Computed values

Formula; Space group; Case; Method; Remark; Result
defect chalcopyrite ZnAl2Te4; -; Al interstitial; r2SCAN+rVV10 with HSE06 band edges; -; "unpaired-spin count for q = +3 0.00; unpaired-spin count for q = +1 0.00; unpaired-spin count for q = 0 1; unpaired-spin count for q = -1 0.00"
Sr7Zr(BO3)6(10-11) surface; R-3, #148; Sr-terminated, with O beneath and, on the other side, BO-terminated, with O beneath; r²SCAN; -; "average surface formation energy 0.94 J/m^2; energy of occupied surface states above the valence band maximum 0.64 eV; directionally averaged mean tensile surface stress f 0.3 N/m"
In3AlP4(210) surface; P-43m, #215; P-terminated, with InAl beneath, from the bulk band edges; r²SCAN; -; electron affinity 3.57 eV
Rb2CuTaSe4; Fddd, #70; Ta monovacancy; r2SCAN+rVV10 with HSE06 band edges; further charges may be stable; emission linewidth at room temperature for hole capture by the -1 charge state 0.29 eV
Cs2In2(Te4O10)(TeO3)2(010) surface; P-1, #2; Te-terminated, with O beneath, from the bulk band edges; HSE06; -; electron affinity 2.08 eV
Zr4Ta2C5; C2/m, #12; -; r²SCAN; -; calculated band gap with SOC 0.00 eV
Sc2W3O12; Pbcn, #60; vanadium substituting for Sc; HSE06; -; "ε(+2/+1) − E_v 1.01 eV; E_c − ε(+2/+1) 4.74 eV; ε(+1/0) − E_v 2.36 eV; donor ionization energy (+1/0) 3.39 eV; acceptor ionization energy (0/-1) 4.50 eV; E_c − ε(0/-1) 1.24 eV"
Cs3Tl2Cl9(01-12) surface; R-3c, #167; terminated by a half layer of CsCl, with 2 Cl beneath; r2SCAN+rVV10; -; "energy of occupied surface states above the valence band maximum 0.38 eV; mean in-plane tensile surface stress 0.2 N/m"